First-principles data

SOGGA run on Sr3AuSn3 (No. 2) finished: density of states within about 0.4 eV of the Fermi level = 0.344 states/eV per atom
r2SCAN+rVV10 run on Cu2CdSnS3Se (No. 8) finished: computed widest gap near the Fermi level = 0.309 eV, computed gap between filled and empty levels = 0.208 eV
hybrid DFT (HSE06) run on HfRhAl (Pnma), (100) surface, 12.6 Å film finished: work function = 3.20 eV
DFT-LDA run on MgSc2Sn (No. 123), neutral interstitial B atom (B_i), supercell of 32 atoms finished: density of states within about 0.4 eV of the Fermi level = 0.865 states/eV per atom
hybrid DFT (HSE06) run on Hf2Ti3CN4 (I4mm), P substituting for N (site 2 of 4), 1 in 20 finished: density of states within about 0.4 eV of the Fermi level = 0.302 states/eV per atom
hybrid DFT (HSE06) run on CdIn2GeN4 (No. 121) finished: computed widest gap near the Fermi level = 1.168 eV, computed gap between filled and empty levels = 1.168 eV
vdW-DF-C09 run on (101) CaZr4Zn5 surface (No. 123), 9.9 Å thick film finished: work function = 3.11 eV
DFT (PBEsol) run on (010) Nb4W3 surface (No. 8), 6.4 Å thick film finished: work function = 4.04 eV
hybrid DFT (HSE06) run on Ta3W2Mo4 (No. 164), Mn substitutional on Ta (MnTa) (14-fold site), 1 out of 12 finished: density of states within about 0.4 eV of the Fermi level = 0.374 states/eV per atom
DFT (r2SCAN) run on Y5NiPb3 (P63/mcm), Au substituting for Ni, 1 in 4 finished: substitution energy = -0.98 eV
DFT (r2SCAN) run on (101) Y2Pd2Al surface (No. 127), 11.7 Å thick film finished: density of states within about 0.2 eV of the Fermi level = 0.614 states/eV per atom
rSCAN run on Hf2Sn2S3Se5 (No. 156), neutral Hf interstitial (Hf_i), 36-atom supercell, elemental reference states (remark: doubtful: it includes the strain energy of another functional's geometry) finished: formation energy = -1.97 eV